Simulation summary

formula, symmetry, system, theory, result
CuNdP2, "I-4m2, no. 119", -, GGA-PBEsol, density of electronic states g(E) within roughly 0.2 eV on either side of the Fermi level 1.575 states/eV per atom; average vF 0.991 10⁵ m/s; spin polarization P close to the Fermi level 86.91 %; largest single-site spin moment (m_max) 2.980 μB
δ-NW, "P-6m2, no. 187", +1.5% shear strain between [0001] and [1-100], GGA-PBEsol, density of electronic states g(E) within roughly 0.2 eV on either side of the Fermi level 0.495 states/eV per atom; average vF 7.286 10⁵ m/s; ΔE vs. the undeformed cell 0.864 meV per atom; shear stress 1.858 GPa
Au2BaSn2, "I4/mmm, no. 139", -, r²SCAN, density of electronic states g(E) within roughly 0.2 eV on either side of the Fermi level 0.427 states/eV per atom
NiZnGa, Pmmm, -, r²SCAN, density of electronic states g(E) within roughly 0.2 eV on either side of the Fermi level 0.361 states/eV per atom; average vF 7.279 10⁵ m/s